DFT results

Formula & Space group & Theory & Maximum local magnetic moment [Bohr magnetons] & net magnetization [T] & Ferromagnetic stabilization energy relative to the lowest competing magnetic order [meV per magnetic atom] \\
\hline
PbCuO2 & Imma & DFT-HSE06 & 0.70 & 0.00 & -42 \\